First-principles data

We ran r2SCAN on Cu3 Nd1 Ni4 O12 in Immm, orthorhombic and found that its mass of O2 liberated in step 1 per unit mass of starting material is 2.5 %. We ran r²SCAN+U on Co2 Mg1 O14 Sr6 W1 in P4/n, tetragonal and found that its mass of O2 liberated in step 1 per unit mass of starting material is 0.5 %. When Bi4 O15 Te1 W2 in C2/c, monoclinic (species: O2, start: crystal) is calculated with r²SCANh, the mass of O2 liberated in step 1 per unit mass of starting material is 0.5 %. We ran r²SCAN+U on La3 O7 W1 in P2_1/m, monoclinic and found that its mass of O2 liberated in step 1 per unit mass of starting material is 2.2 %. When PbSn3O8 in P2/m is calculated with r²SCAN+rVV10, the mass of O2 liberated in step 1 per unit mass of starting material is 1.4 %. When Ba2 Ni1 O5 Zn1 in P-62m, hexagonal is calculated with r²SCAN+U, the mass of O2 liberated in step 1 per unit mass of starting material is 3.3 %. We ran r²SCAN+U on clinopyroxene CoGeO3 and found that its mass of O2 liberated in step 1 per unit mass of starting material is 8.9 %. When CaAg6O8 in Pm-3 is calculated with r2SCAN, the mass of O2 liberated in step 1 per unit mass of starting material is 3.9 %. When Cu1 La1 O6 Sr1 Ti1 in Pmma, orthorhombic is calculated with r²SCAN+U, the mass of O2 liberated in step 1 per unit mass of starting material is 1.2 %. When Bi1 K2 O6 Pa1 in F-43m, cubic is calculated with r2SCAN, the mass of O2 liberated in step 1 per unit mass of starting material is 2.6 %. We ran r²SCAN+U on Fe2 Mg1 O14 Sr6 W1 in C2, monoclinic and found that its mass of O2 liberated in step 1 per unit mass of starting material is 1.5 %. When Ba1 Cu1 La1 O6 Ti1 in Pma2, orthorhombic is calculated with r²SCAN+U, the mass of O2 liberated in step 1 per unit mass of starting material is 1.7 %. We ran r2SCAN on Dy5 O12 Os2 in C2/m, monoclinic and found that its mass of O2 liberated in step 1 per unit mass of starting material is 0.4 %.